r²SCAN gives the Al$_\text{Cu}$ defect in stannite-type CZGSe (site fraction 1/10) a calculated largest E$_g$ near the Fermi energy of 0.419 eV and a calculated highest occupied to lowest unoccupied eigenvalue gap of 0.000 eV. In the lab, undoped Cu2ZnGeSe4 (phase not stated) shows a band gap of 1.63 eV (direct).

PET-OMat-S (machine-learned potential) gives rhombohedral CoPd$_3$Se$_6$ [R-3, No. 148] a single-crystal elastic constant C44 of 14.29 GPa, a Poisson's ratio (Voigt–Reuss–Hill average) of 0.293, a longitudinal wave velocity of the polycrystalline aggregate of 2.944 km s⁻¹, a transverse wave speed c$_T$ in a polycrystalline solid of 1.592 km s⁻¹ and a Debye temperature from elastic constants of 194.4 K.

MACE-MPA-0 (machine-learned potential) predicts that monoclinic Sr$_3$Au$_2$Sn$_3$Pb [Cm, No. 8] (remark: doubtful: this method may have relaxed the cell to another structure than the given one) has a K$_0$ of 35 GPa.

r²SCAN predicts that a (010) slab of orthorhombic W$_3$Mo$_2$Ni [Amm2, No. 38] (film 8.1 angstroms in thickness) has a mean density of states in a window of roughly ±0.2 eV centred on E$_F$ of 0.820 states/eV per atom.

GGA-PBEsol gives rhombohedral gallium antimonide [R-3m, No. 166] a volume per atom of 28.8 Å³ per atom.

SevenNet-0 (machine-learned potential) predicts that trigonal CsRhSe$_2$ [P-3m1, No. 164] (remark: without LO-TO splitting) has a highest phonon wavenumber at q = 0 (without LO–TO splitting) of 165 cm-1.

DFT-LDA predicts that the neutral V$_\text{N}$ defect (next to 6 Mo) in monoclinic Ti$_2$Mo$_6$CN$_3$ [C2, No. 5] (simulation box of 36 atoms) has a mean density of states in a window of roughly ±0.4 eV centred on E$_F$ of 0.529 states/eV per atom.

GGA-PBEsol gives Na substituting for Sr in Sr2RuZnO6 [C2/m] (1 in 8) (remark: doubtful: two programs disagree under PBEsol) a mean density of states in a window of roughly ±0.4 eV centred on E$_F$ of 0.416 states/eV per atom, a spin polarization P close to the Fermi level of 56.66 % and a net spin magnetization integrated over the cell of 6.98 Bohr magnetons.

SCAN+rVV10 gives orthorhombic Cs$_2$PtBi$_2$ [Cmcm, No. 63] (remark: doubtful: it includes the strain energy of another functional's geometry) a formation enthalpy of -0.45 eV/atom.

GGA-PBEsol gives a slab model of the (11-20) surface of KIrS$_2$ (around 11 Å in thickness, indices relative to the ordered structure's axes, outermost K exchanged for Ag) a calculated E$_g$^dir of 0.483 eV.

GGA-PBEsol gives the (100) surface of SrRh2Ga2 [I4/mmm] (4.3 Å film) (remark: doubtful) a mean density of states in a window of roughly ±0.2 eV centred on E$_F$ of 0.531 states/eV per atom.

AM05 predicts that orthorhombic ordered Hg$_{0.4}$Zn$_{0.6}$S$_{0.4}$Te$_{0.6}$ [Imm2, No. 44] (remark: doubtful: it includes the strain energy of another functional's geometry) has a formation enthalpy of -0.26 eV/atom.